Q: What does r²SCAN give for FeTi6N4 (space group Cmcm)?
A: The elastic constant (C11) is 471 GPa, the elastic constant (C12) is 160 GPa, the elastic constant (C13) is 114 GPa, the elastic constant (C22) is 434 GPa, the elastic constant (C23) is 147 GPa and the elastic constant (C33) is 444 GPa.